Computed values

crystal	space group	functional	result
Th4Sb3N4	Amm2, #38	r²SCAN	⟨V_Bader⟩(Th) 21.1 Å³; ⟨V_Bader⟩(Sb) 36.7 Å³; ⟨V_Bader⟩(N) 15.0 Å³
C12H8Cl2FeO4S8	P-1, #2	r²SCAN+rVV10	⟨V_Bader⟩(Fe) 8.5 Å³; ⟨V_Bader⟩(H) 5.9 Å³; ⟨V_Bader⟩(C) 8.7 Å³; ⟨V_Bader⟩(O) 16.4 Å³; ⟨V_Bader⟩(S) 24.0 Å³; ⟨V_Bader⟩(Cl) 32.0 Å³
Ca2SnGe	P21/m	r²SCAN	⟨V_Bader⟩(Ca) 15.7 Å³; ⟨V_Bader⟩(Sn) 41.4 Å³; ⟨V_Bader⟩(Ge) 37.1 Å³
NiCu14Au	Amm2, #38	r²SCAN	⟨V_Bader⟩(Ni) 11.4 Å³; ⟨V_Bader⟩(Cu) 11.5 Å³; ⟨V_Bader⟩(Au) 17.1 Å³
La2PdCu	P21/m	r²SCAN	⟨V_Bader⟩(La) 24.9 Å³; ⟨V_Bader⟩(Pd) 28.4 Å³; ⟨V_Bader⟩(Cu) 23.7 Å³
chalcopyrite AgInSe2	I-42d	r²SCAN+rVV10	⟨V_Bader⟩(Ag) 23.9 Å³; ⟨V_Bader⟩(In) 21.2 Å³; ⟨V_Bader⟩(Se) 32.7 Å³
starkeyite (MgSO4·4H2O)	-	r²SCAN+rVV10	⟨V_Bader⟩(Mg) 4.6 Å³; ⟨V_Bader⟩(H) 1.8 Å³; ⟨V_Bader⟩(S) 3.4 Å³; ⟨V_Bader⟩(O) 16.2 Å³
Pd6ScO8	Fm-3m, #225	r²SCAN	⟨V_Bader⟩(Pd) 19.5 Å³; ⟨V_Bader⟩(Sc) 8.4 Å³; ⟨V_Bader⟩(O) 10.5 Å³
Hf2Fe2Ir2ZnAl	P-4m2	r²SCAN	⟨V_Bader⟩(Hf) 12.4 Å³; ⟨V_Bader⟩(Fe) 14.0 Å³; ⟨V_Bader⟩(Ir) 24.5 Å³; ⟨V_Bader⟩(Zn) 12.5 Å³; ⟨V_Bader⟩(Al) 6.6 Å³
MgIn3	P4/mmm, #123	r²SCAN	⟨V_Bader⟩(Mg) 8.5 Å³; ⟨V_Bader⟩(In) 29.9 Å³
Pt2CoGa	I4/mmm, #139	r²SCAN	⟨V_Bader⟩(Pt) 17.6 Å³; ⟨V_Bader⟩(Co) 10.2 Å³; ⟨V_Bader⟩(Ga) 10.4 Å³
SrHfSiO5	C2/c, #15	r²SCAN	⟨V_Bader⟩(Sr) 16.9 Å³; ⟨V_Bader⟩(Hf) 9.9 Å³; ⟨V_Bader⟩(Si) 2.9 Å³; ⟨V_Bader⟩(O) 15.5 Å³
Sc3Mn2Ga9	Immm	r²SCAN	⟨V_Bader⟩(Sc) 12.2 Å³; ⟨V_Bader⟩(Mn) 14.1 Å³; ⟨V_Bader⟩(Ga) 18.6 Å³
Rb2CeThS4	P2/m	r²SCAN+rVV10	⟨V_Bader⟩(Rb) 27.7 Å³; ⟨V_Bader⟩(Ce) 21.5 Å³; ⟨V_Bader⟩(Th) 22.3 Å³; ⟨V_Bader⟩(S) 33.1 Å³
Zr4CoZn3	P4/mmm	r²SCAN	⟨V_Bader⟩(Zr) 16.3 Å³; ⟨V_Bader⟩(Co) 19.0 Å³; ⟨V_Bader⟩(Zn) 19.7 Å³
Fe2Pd5Pt4	P2/m, #10	r²SCAN	⟨V_Bader⟩(Fe) 9.6 Å³; ⟨V_Bader⟩(Pd) 15.2 Å³; ⟨V_Bader⟩(Pt) 17.3 Å³